Computed values

compound  space group  case  theory  remark  result
monoclinic CrMo2Ta3N6  C2/m  (001)-plane biaxial strain: -2.25%, cell clamped out of plane  DFT-PBEsol  -  average DOS within approximately ±0.4 eV of the Fermi level 0.364 states/eV per atom
monoclinic VMo3Se4Te4  Cm  -  r2SCAN+rVV10  -  average DOS within approximately ±0.4 eV of the Fermi level 0.440 states/eV per atom
VFe6Co5  Cmmm  +2.25% shear strain between [100] and [010]  WC  doubtful  average DOS within approximately ±0.4 eV of the Fermi level 0.771 states/eV per atom; spin polarization near EF -44.09 %; maximum local spin moment 2.789 Bohr magnetons
YTiZr2  P3m1  -1.5% biaxial strain in the (0001) plane  DFT-PBE  -  average DOS within approximately ±0.4 eV of the Fermi level 1.293 states/eV per atom; strain energy per atom 4.319 meV per atom; average in-plane stress (tensile positive) -2.028 GPa